Task: estimate the r2SCAN+rVV10 result for HgGaSbTe (R3m).
Answer: reflectance (λ = 450 nm) 37 %, reflectance (λ = 550 nm) 39 %, reflectance (λ = 633 nm) 42 % and reflectance (λ = 650 nm) 43 %

Task: estimate the r2SCAN result for Ba3Bi2ThO9 (#164).
Answer: ε_1 at 633 nm 2.6 and imaginary part of the dielectric function at 633 nm 1.3

Q: What does r2SCAN+U shifted to the HSE06 gap give for chrysoberyl-type BeCr2O4?
A: The direct absorption onset at α = 1 μm⁻¹ is 4.76 eV, the calculated offset of the absorption onset above the band gap is 0.20 eV, the direct absorption onset at α = 10 μm⁻¹ is 4.92 eV, the α at 589 nm (direct transitions only) is 0.00 per μm and the photovoltaic efficiency limit of a 0.5 μm film from direct optical transitions is 0.0 %.

Task: estimate the HSE06 result for C11H17ClO2 (#2).
Answer: calculated minimum direct energy gap 5.64 eV and calculated E_g (with SOC) 5.59 eV

Q: What does r2SCAN give for Ba2SbO2Se2 (#139)?
A: The O 2p PDOS per atom integrated over occupied states is 5.1, the mean energy of the filled oxygen 2p states measured from the Fermi level is -3.62 eV, the Se 4p PDOS per atom integrated over occupied states is 5.0 and the mean energy of the filled selenium 4p states measured from the Fermi level is -2.04 eV.

Q: What does r2SCAN give for Hf2Ti3Sn (Fmmm)?
A: The magnitude of the Ti spin magnetic moment with spin-orbit coupling is 0.44 Bohr magnetons.

Task: estimate the r2SCAN result for LaY2Mg3Ir2Pt (#38).
Answer: elastic constant C11 126 GPa, elastic constant C12 74.3 GPa, elastic constant C13 80.2 GPa, elastic constant C22 134 GPa, elastic constant C23 64.1 GPa and elastic constant C33 124 GPa

Q: What does r2SCAN give for V3Cr8Al (P3m1)?
A: The net magnetic moment μ is 0.00 μ_B/atom.

Task: estimate the r2SCAN result for CeY2PuO8 (#47).
Answer: electron band mass 7.70 m₀

Q: What does r2SCAN give for AuRhSe4 (#12)?
A: The average atomic basin volume of gold from Bader analysis is 22.7 Å³, the average atomic basin volume of rhodium from Bader analysis is 15.6 Å³ and the average atomic basin volume of selenium from Bader analysis is 22.3 Å³.

Q: What does r2SCAN give for Ni12Ga3Al (#123)?
A: The average atomic basin volume of nickel from Bader analysis is 11.6 Å³, the average atomic basin volume of gallium from Bader analysis is 10.9 Å³ and the average atomic basin volume of aluminum from Bader analysis is 5.0 Å³.

Q: What does r2SCAN+U shifted to the HSE06 gap give for TlCoCl3 (#61)?
A: The long-wavelength refractive index is 1.94, the high-frequency dielectric constant is 3.77, the refractive index at a wavelength of 589 nm is 1.99, the Δn (long-wavelength limit) is 0.016, the double refraction for 589 nm light is 0.018 and the Abbe's number is 28.

Q: What does r2SCAN+rVV10 give for SrMgAsI (#166)?
A: The nearest-neighbour bond length d(Mg–As) is 2.70 Å, the nearest-neighbour bond length d(Sr–As) is 3.22 Å and the nearest-neighbour bond length d(Sr–I) is 3.23 Å.

Task: estimate the r2SCAN result for Y2Zn6Sn3 (#189).
Answer: reflectance dip wavelength 410 nm and dip reflectivity R_dip 61 %

Q: What does r2SCAN+rVV10 give for NaGaTeSe (#9)?
A: The electron DOS mass m_de is 0.24 m₀, the conduction band effective density of states N_c at 300 K is 2.9e+18 cm^-3, the energy separation to the next conduction band is 0.73 eV, the hole effective mass m_p* is 0.62 m₀, the valence-band density-of-states effective mass is 0.65 m₀ and the 300 K effective density of valence-band states N_V is 1.3e+19 cm^-3.

Q: What does r2SCAN+rVV10 give for Rb2MnHf2Se6 (C2/m)?
A: The net magnetic moment μ is 0.00 μ_B/atom.